Calculated properties

## Al$_{2}$GaInS$_{4}$Se$_{2}$ (space group No. 8)
r2SCAN results
remark: doubtful: it includes the strain energy of another functional's geometry
alloy formation enthalpy from the Cmc21 parent compounds InAlS$_{2}$Se and GaAlS$_{2}$Se: 6.006 meV atom⁻¹